(10$\bar{1}$0) Mo$_3$Nb$_4$Ru$_2$ surface (No. 164), 7.7 Å thick / r2SCAN meta-GGA / surface energy 2.84 J/m²
NaAuI4O12 (#1), iodine-site titanium (site 2 of 4), 1 in 8 / GGA-PBEsol / net spin moment of the cell 1 μB / largest spin moment on one atom 0.210 μB
MnHfSb2 (P-3m1), (10-10) surface, 10.3 Å film / PET-OMat-S (machine-learned potential) / surface energy 0.89 J/m²
GaMoO$_3$ (No. 15) / HSE06 hybrid DFT (remark: not the ground state; doubtful: the run may have ended in a false, metastable or unconverged electronic or spin state) / calculated band gap 1.98 eV